hexagonal BP (space group P6_3/mmc), nanosheet, 5 layers | HSE06 | EA: 5.08 eV
monoclinic NbYO4 (space group P2/c), (001)-oriented surface, 10.5 Å film | SevenNet-0 (machine-learned potential) | E_surf: 0.84 J/m²
Ga3AsSb2 (space group P3m1), (11-20) surface, 6.4 Å film | PBEsol | ionization potential: 4.70 eV
hexagonal SnGaIn2Ti12 (space group P-6m2) | PBEsol | E_f: -0.26 eV per atom